QSGW run on ordered Mg0.5Cd0.5SnAs2 (I-4, #82) finished: least direct gap by QSGW = 1.09 eV